Formula & Space group & System & Functional & Defect formation energy [eV] \\
\hline
Hf2Ti3C4 & C2/m & neutral C vacancy, C-rich & r2SCAN & 2.0 \\
CaAgZn & C2/m & neutral Ca vacancy, Ca-rich & r2SCAN & 2.3 \\
monoclinic Cu2MgSiTe3S & #8 & neutral Te monovacancy, Te-rich growth conditions & r2SCAN+rVV10 & 2.3 \\
monoclinic K5AuCl4 & #12 & neutral Cl monovacancy, Cl-rich growth conditions & r2SCAN+rVV10 & 4.9 \\
hexagonal Ni12Pt2Si7 & #174 & neutral Pt monovacancy, Pt-rich growth conditions & r2SCAN & 0.7 \\
tetragonal Rb4SiS4 & #137 & neutral Si monovacancy, Si-rich growth conditions & r2SCAN+rVV10 & 5.1 \\
monoclinic ZnRuO4 & #13 & neutral O monovacancy, O-rich growth conditions & r2SCAN & 1.5 \\
inverse trirutile Cr2TeO6 & - & neutral O monovacancy, O-rich growth conditions & r2SCAN+U & 3.7 \\
CrVO4-type VPO4 & - & neutral vanadium monovacancy, V-rich growth conditions & r2SCAN+U & 7.6 \\
monoclinic In23Se28 & #8 & neutral In monovacancy, In-rich growth conditions & r2SCAN+rVV10 & 0.8 \\
tetragonal UPd5Al2 & #139 & neutral Al monovacancy, Al-rich growth conditions & r2SCAN & 2.2 \\
trigonal AlGeSe3 & #162 & neutral Se monovacancy, Se-rich growth conditions & r2SCAN+rVV10 & 1.4 \\
tetragonal PtCdSi & #129 & neutral Pt monovacancy, Pt-rich growth conditions & r2SCAN & 2.9 \\
CaMo16O44 & R-3 & neutral O vacancy, O-rich & r2SCAN & 3.7 \\
tetragonal scheelite BiVO4 & #88 & neutral O monovacancy, O-rich growth conditions & HSE06 & 2.7 \\
monoclinic SrMg2Ga2N4 & #8 & neutral Ga monovacancy, Ga-rich growth conditions & r2SCAN & 6.2 \\
cubic Lu2O3 & #206 & neutral O monovacancy, O-rich growth conditions & r2SCAN & 7.0 \\
rhombohedral MgZrN2 & #166 & neutral N monovacancy, N-rich growth conditions & r2SCAN & 3.8 \\
mullite-type Bi2Al4O9 & - & neutral O monovacancy, O-rich growth conditions & r2SCAN & 5.0 \\
anti-ThCr2Si2-type Gd2BiO2 & - & neutral O monovacancy, O-rich growth conditions & r2SCAN & 6.2 \\
monoclinic BaPd2S4 & #11 & neutral S monovacancy, S-rich growth conditions & r2SCAN & 0.9 \\
tetragonal Ti4MnRu3 & #123 & neutral Mn monovacancy, Mn-rich growth conditions & r2SCAN & 1.8 \\
tetragonal Cu2ZnSiTe4 & #82 & neutral Te monovacancy, Te-rich growth conditions & r2SCAN+rVV10 & 2.8 \\
Ca2Rh12Sb7 & P-6 & neutral Sb vacancy, Sb-rich & r2SCAN & 3.1 \\
triclinic Bi4MnFe3O12 & #1 & neutral O monovacancy, O-rich growth conditions & r2SCAN & 3.3 \\
La2CoGaO6 & Pmma & neutral O vacancy, O-rich & r2SCAN+rVV10 & 4.0 \\
chalcopyrite AgAlTe2 & - & neutral Al monovacancy, Al-rich growth conditions & r2SCAN+rVV10 & 3.3 \\
BaSc2Si3O10 & P21/m & neutral O vacancy, O-rich & r2SCAN & 5.6 \\
tetragonal RbZn4P3 & #123 & neutral Zn monovacancy, Zn-rich growth conditions & r2SCAN & 1.4 \\
monoclinic AlRuO4 & #14 & neutral Al monovacancy, Al-rich growth conditions & r2SCAN & 10.5 \\
monoclinic Zn3Te2Se & #9 & neutral Zn monovacancy, Zn-rich growth conditions & r2SCAN+rVV10 & 2.7 \\
zircon-type YVO4 & - & neutral vanadium monovacancy, V-rich growth conditions & r2SCAN & 13.7 \\